{"compound": "amorphous SiO2 with 4.1 OH/nm²", "system": "band of the scissor of CH2 bonded to C and Si (one mode per cell) at the reacting site after the step O-H* + Si(nPr)(OMe)3 → O-Si(nPr)(OMe)2* + MeOH, 1.5 nm² supercell", "method": "PBEsol", "remark": "not checked against measurements; one small patch, and a learned potential made the glass; the product may have lower forms", "infrared intensity per cell for polarization perpendicular to the surface [km/mol]": 1.8}
{"compound": "clean Si(111)-2×2 with adatoms", "system": "band of the antisymmetric deformation of CH3 bonded to Si (2 modes per cell) at the reacting site after the step SiH3CH3(g) → SiH2CH3* + H* (at an adatom and the nearest rest atom (bare Si and bare Si)), 1.5 nm² cell", "method": "PBEsol", "remark": "not checked against measurements; the product may have lower forms; rough, from few k-points", "sum of the two in-plane components of the infrared intensity per cell [km/mol]": 1.0}
{"compound": "β-Si3N4(0001) functionalized with NH2 at 6.0/nm² and NH at 6.0/nm²", "system": "band of the rock of CH3 bonded to Si (the 3rd highest in wavenumber of 4 such; one mode per cell) at the reacting site after the step N-H* + SiMe3(NMe2) → N-SiMe2(NMe2)* + CH4, 1.5 nm² supercell", "method": "PBEsol", "remark": "not checked against measurements; the product may have lower forms", "infrared intensity per cell for polarization perpendicular to the surface [km/mol]": 0.9}
{"compound": "α-Al2O3(0001) (hydroxylated, bridging OH: 15.3 nm⁻²)", "system": "band of the symmetric Si-C stretch of CH3 bonded to Si (mixed with the skeletal bend at Si bonded to two C, N and O; one mode per cell) at the reacting site after the step O-H* + SiMe2(NMe2)2 → O-SiMe2(NMe2)* + HNMe2, 1.4 nm² supercell", "method": "rev-vdW-DF2", "remark": "not checked against measurements; the product may have lower forms", "infrared intensity per cell for polarization perpendicular to the surface [km/mol]": 0.0}